amorphous indium-zinc oxide (1:5 In:Zn), H atom (neighbours Zn at 1.57 Å (which has 3 O), Zn at 1.70 Å (3 O); nearest O at 2.44 and 2.47 Å) at an O vacancy with one H 2.2 Å away (charge -1; as H on metal; the missing O was bonded to 4 Zn; the metals nearest to the vacant site are Zn at 1.6 Å, Zn at 1.6 Å, Zn at 1.9 Å, Zn at 2.3 Å and Zn at 3.4 Å) / LAK on r2SCAN geometries (remark: such values missed their lab check, which had only other elements; a learned potential made the glass; it may ionize in a larger cell; metals trap two of the electrons, and in HSE06 such forms are almost never as stable as charge +1) / ²H C_Q 0.066 MHz / EFG tensor asymmetry 0.48
the gas-phase ligand exchange Ir(Me-amd)(CO)2 + SiH3N(CH3)2 → Ir(N(CH3)2)(CO)2 + SiH3N(C(CH3)(NCH3))(CH3), Me-amd: N,N'-dimethylacetamidinate / PW6B95-D3(BJ)//ωB97X-D3(BJ) (remark: not checked against measurements; a far lower saddle may exist) / TS enthalpy at 298 K relative to separated reactants (singlet pathway, step 1 of 2) 32.3 kJ/mol
titanium (Ti) [P63/mmc, no. 194], As_Ti at the unstable stacking fault along the 1/3[-12-10] slip path on (10-10) / PBEsol on r2SCAN geometries (remark: not checked against measurements) / E_seg at the site nearest the fault plane, negative for binding 0.415 eV / ΔE_seg (most favorable site near the fault, negative = segregation favored) -0.271 eV
reaction ZrCpCl3(g) + 7/2 [AlI3]2(g) + 15/2 H2(g) → ZrAl3(s) + AlCp(g) + 3 AlClI2(g) + 15 HI(g) / rev-vdW-DF2 (remark: this method missed its lab check, putting depositions too far uphill) / electronic reaction energy ΔEr 18.47 eV / reaction free energy at 200 °C with each gas at 1 bar 12.65 eV / reaction free energy at 300 °C with each gas at 1 bar 11.58 eV / reaction free energy at 400 °C with each gas at 1 bar 10.53 eV
W_5 on clean monoclinic WO3(001), lowest-energy isomer identified, without surface reaction / PBEsol (remark: the same calculation in r2SCAN+rVV10 missed its lab check; may include a change of the surface itself; an atom lies within the surface; includes the cost of raising sunken adatoms to the surface; rests on an intact structure that is metastable against reacting with the surface) / energy gain per atom on clustering of isolated adatoms (positive if clustering is favourable) -0.47 eV / energy to remove one atom from the cluster as an isolated adatom -0.29 eV
gaseous Pt(CO)3(PMe3), name: tricarbonyl(trimethylphosphine)platinum / ωB97M-V without VV10//ωB97X-D3(BJ) (remark: not checked against measurements) / α_iso (static, electronic) 22.0 Å^3
amorphous indium-gallium oxide (1:5 In:Ga), Ga atom (neighbours O at 1.84, 1.84, 1.85 and 1.87 Å; nearest metal Ga at 3.06 Å; 4.77 Å from the defect) at an O vacancy with one H 3.1 Å away (charge 0; as a hydroxyl; the missing O was bonded to 1 In and 2 Ga; the metals nearest to the vacant site are Ga at 1.5 Å, Ga at 1.5 Å, Ga at 3.0 Å, In at 3.0 Å and In at 3.4 Å) / HSE06 on r2SCAN geometries (remark: not checked against measurements; a learned potential made the glass; this method's Ga and In couplings were 30 to 70% too small in two measured radicals; the isotropic part lacks core polarization; this form is never the stable one in HSE06) / isotropic hyperfine coupling a_iso of gallium-69 125 MHz / principal ⁶⁹Ga hyperfine coupling constant of smallest magnitude 122 MHz / intermediate-magnitude principal component of the gallium-69 hyperfine interaction 123 MHz / ⁶⁹Ga hyperfine coupling Azz (largest-magnitude principal value) 130 MHz
gallium(III) antimonide (GaSb) [F-43m, no. 216], struck Ga lattice atom, individual trajectory, 144-atom cell, T = 0 K, struck atom bound to 4 Sb atoms and given 14.3 eV of kinetic energy, directed about 3° from [111] and 3° from the direction of a bonding partner, Sb atom 2.6 Å forward along the recoil axis at a lateral offset of 0.1 Å / HSE06 on r2SCAN geometries (remark: not checked against measurements; the pseudopotentials are a few % off in the closest collision) / max. PE over trajectory frames (perfect lattice taken as zero) 13.26 eV
cuprite (red copper oxide), Mg_Cu, net magnetization 1 μB (q = 0), 0 μB (q = -1), metastable geometry for q = 0 / DD-r2SCAN (remark: such barriers missed their lab check, and real ones can be far lower) / classical e⁻ capture barrier (CCD curve crossing, q_initial = 0) 0.15 eV / Marcus barrier for electron capture in charge state 0 0.09 eV
stack of 6 MoS2 monolayers in AbA BcB CaC BcB CaC AbA order, stacking listed bottom to top, anions in uppercase / r2SCAN+rVV10 (remark: not checked against measurements) / change in average atomic-site electrostatic potential from layer 1 to layer 2 (numbered from the bottom up) -46.8 mV / areal density of electrons transferred upward from layer 1 to layer 2 1.67 ×10¹² cm⁻² / change in average atomic-site electrostatic potential from layer 2 to layer 3 (numbered from the bottom up) -54.7 mV / areal density of electrons transferred upward from layer 2 to layer 3 1.77 ×10¹² cm⁻² / change in average atomic-site electrostatic potential from layer 3 to layer 4 (numbered from the bottom up) 54.2 mV / areal density of electrons transferred upward from layer 3 to layer 4 -1.80 ×10¹² cm⁻²
lone Sr atom on a substrate-free pristine 1T-HfS2 single layer / RPBE on r2SCAN+rVV10 geometries (remark: not checked against measurements; may not be converged; assumes that the spin changes freely) / penetration barrier through the sheet from the landing site 5.53 eV
elemental silicon (Si), Pt_Si–Se_Si complex, charge +1, spin 1/2, about C1 symmetry, nucleus: Se with 3 Si at 2.43 Å and 1 Pt at 2.52 Å, part of the defect, 2.52 Å from the atom with the most spin / r2SCAN on HSE06 geometries (remark: sensitive to the k-mesh; rough, as it's sensitive to the k-mesh; the isotropic part lacks core polarization; in a test radical the isotropic part was over 25% off the all-electron value) / isotropic ⁷⁷Se hyperfine coupling constant -12.3 MHz / ⁷⁷Se anisotropic HFCC A_dip (A∥ = A_iso + 2A_dip) -3.40 MHz
an intermediate of the gas-phase protolysis Pt(CH3)3Cp + HBr → Pt(CH3)2CpBr + CH4, singlet, whose only reacting bonds are the old Pt-C and the new H-C / ωB97X-D3(BJ) / separation of the hydrogen and carbon atoms between which the reaction forms a bond 1.15 angstrom / MBO(H–C) for the bond formed during the reaction 0.72
alpha-AlF3 (01-12), 6-fold coordinated site, reaction Al* + 3 F* + SiI4(g) → Al vacancy + AlF2I(g) + SiFI3(g) at a top Al atom (originally bonded to 6 F), 1.92 nm² supercell / r2SCAN+rVV10 (remark: this method missed its lab check on which materials etch) / overall reaction energy per atom removed 5.51 eV
gallium mononitride (GaN), Ag_Ga, charge -1, spin 1/2, about C3v symmetry, nucleus: Ag with 4 N at 2.14 to 2.20 Å, part of the defect, 2.14 Å from the atom with the most spin / DD-PBE0 on HSE06 geometries (remark: transition-metal guests' couplings missed their lab check; the orbital term is left out, and may be large) / isotropic ¹⁰⁷Ag hf constant 76.9 MHz / axial component b of the ¹⁰⁷Ag hyperfine tensor (A∥ = A_iso + 2b) -28.3 MHz
monoclinic zirconium(IV) oxide, N_O–Ti_Zr complex, charge +2, spin 1/2, on the O site with 3 Zr at a mean 2.09 Å, about C1 symmetry, nucleus: Zr with 7 O at 2.07 to 2.28 Å, 3.12 Å from the atom with the most spin / HSE06 / integrated spin magnetization in the atom's Voronoi volume 0.007 electrons / s-orbital spin population in the atom's PAW sphere 0.002 electrons / spin-up minus spin-down p occupation in the atom's PAW sphere 0.001 electrons / atomic d spin population ρd (PAW sphere) 0.004 electrons
4H-carborundum, complex formed by vanadium at the silicon position and hydrogen in an interstitial position, 4H polytype, charge 0, spin 1, on the quasi-cubic site of Si, about Cs symmetry, nucleus: V with 1 H at 1.74 Å and 5 C at 1.97 to 2.54 Å, part of the defect and with the most spin / HSE06 (remark: transition-metal guests' couplings missed their lab check; the orbital term is left out, and may be large) / weakest principal component of the vanadium-51 hyperfine coupling -17.8 MHz / principal ⁵¹V hyperfine coupling constant of intermediate magnitude -142 MHz / ⁵¹V principal hyperfine parameter Aii of greatest magnitude -145 MHz / core spin-polarization contribution to A_iso(⁵¹V) -225 MHz
ditantalum carbide (Ta2C) [P-3m1, no. 164], Au_C / optB86b-vdW on r2SCAN geometries (remark: not checked against measurements) / dissolution energy of Au with bulk Au and diamond as reference states 7.95 eV
gaseous CN, name: cyano radical / G0W0@ωB97X-D3(BJ)//ωB97X-D3(BJ) (remark: not checked against measurements) / binding energy of occupied level 7, counted from the highest, with levels of like energy grouped 30.0 eV
bare (110) surface of rutile SnO2, surface O atom (bonded to H and 2 Sn; level with the adsorbate-free surface's top heavy atom) beside reacted acetic acid (split into C2H3O2 (on Sn) and H (on O)), surface concentration Γ = 0.78 nm⁻² / HSE06 ΔSCF on r2SCAN+rVV10 geometries (remark: its lab check passed, but had no case like this; other products may be lower) / O 1s BE (vs. E_vac of the adsorbate-free surface, one-point calibration to experiment) 538.76 eV / ΔEB(O 1s) relative to the substrate line 1.76 eV
the aqueous cleavage of the Si-Si bond of Si(OH)3-SiH2F (a cluster model of silicon) by OH⁻, 3 further explicit waters, etchant at 1 mol/L, associative path / ωB97M-V/SMD//B3LYP-D4 (remark: this method missed its lab check) / ΔG of the reactant complex vs. separated reactants (25 °C) -19.6 kJ/mol / ΔG at 25 °C from the separated reactants to the first transition state (Si–O bond formation with hydrogen transfer) 25.4 kJ/mol / ΔG of the first intermediate (adduct) vs. separated reactants at 25 °C 0.2 kJ/mol / G_rel of the second TS (Si–Si bond rupture, 25 °C, zero at the isolated reactants) 15.1 kJ/mol / G(INT2) − G(separated reactants) at 25 °C (bond broken, new group on the center) -32.8 kJ/mol / Gibbs free energy change at 25 °C from the isolated reactants to the third transition state (transfer of hydrogen) -27.3 kJ/mol
amorphous gallium-zinc oxide (5:1 Ga:Zn), Ga atom (bonded to 4 O; 2.43 Å from the defect) at interstitial H (charge +1; as a hydroxyl; nearest metals Ga at 2.4 Å, Ga at 2.4 Å, Ga at 2.4 Å, Ga at 2.5 Å and Ga at 2.9 Å) / LAK on r2SCAN geometries (remark: such values missed their lab check; a learned potential made the glass) / ⁷¹Ga quadrupole coupling constant (C_Q) -23.3 MHz
selenium-doped P6₃mc InN with 2.78% substitution on the nitrogen sublattice (8.9×10²⁰ dopant atoms/cm³), periodic arrangement of neutral dopant atoms, cell size and shape as in the undoped r2SCAN bulk / r2SCAN (remark: not checked against measurements) / average linear lattice expansion if the cell were free to relax 0.657 % / c-axis lattice strain upon cell relaxation 0.793 % / strain normal to the c axis if the cell were allowed to relax 0.590 % / linear lattice strain per unit dopant concentration 7.38 Å^3
Ge at the (20-21)[1-210] symmetric tilt grain boundary of hcp Ru, 1 solute atom per 0.72 nm² / PBEsol (remark: only its sign in r2SCAN was checked against measurements) / Rice-Wang ΔW_sep per solute, most favorable free-surface site on either side of the fracture (< 0 embrittling) -1.42 eV